Calculated properties

PBE predicts that orthorhombic HfTiGe₂Si₂ (space group F222, no. 22) has a V/N of 16.2 A^3/atom.